Calculated properties

According to LC-ωPBE-D3(BJ)/SMD//B3LYP-D4 with no outer waters and a literature proton hydration energy, the electrode reaction [Cu(C<sub>6</sub>H<sub>5</sub>N<sub>3</sub>)<sub>2</sub>(H<sub>2</sub>O)<sub>4</sub>]²⁺ + e⁻ = [Cu(C<sub>6</sub>H<sub>5</sub>N<sub>3</sub>)<sub>2</sub>(H<sub>2</sub>O)]⁺ + 3 H<sub>2</sub>O in aqueous solution (ligand, in any protonation state: benzotriazole) (remark: the same calculation in ωB97M-V/SMD missed its lab check; the method's mean absolute error on like measurements is 0.44 V) has a standard electrode potential relative to the standard hydrogen electrode (SHE) of 0.94 V.

According to PBE0-D3(BJ)/SMD//B3LYP-D4 with no outer waters and a literature proton hydration energy, the half-cell reaction [Cu(C<sub>5</sub>HF<sub>6</sub>O<sub>2</sub>)(H<sub>2</sub>O)<sub>4</sub>]⁺(aq) + e⁻ ⇌ [Cu(C<sub>5</sub>HF<sub>6</sub>O<sub>2</sub>)(H<sub>2</sub>O)<sub>2</sub>](aq) + 2 H<sub>2</sub>O in water (ligand, in any protonation state: hexafluoroacetylacetonate) (remark: the same calculation in ωB97M-V/SMD missed its lab check; the method's mean absolute error on like measurements is 0.38 V) has a standard electrode potential relative to the standard hydrogen electrode (SHE) of 0.29 V.